* near-interface Si vacancy, SiO₂ on relaxed (001) Si₀.₅Ge₀.₅, d_int = 3.3 Å in Si₀.₅Ge₀.₅ (interface #2), 1NN shell: 2 Ge, 2 Si: HSE06 (remark: one site in one model; one charge is only metastable; a nearby site is lower; a lower state of another sort isn't counted; includes a wider rearrangement of the stack; this method missed its lab check; includes rebonding) Franck–Condon (vertical) charge transition level, +1 → 0, above the Si₀.₅Ge₀.₅ valence band edge 0.06 eV, relaxation energy after the vertical transition from charge +1 to 0 0.29 eV, mass-weighted structural difference between the equilibrium geometries in charge states +1 and 0 22.2 amu^½ Å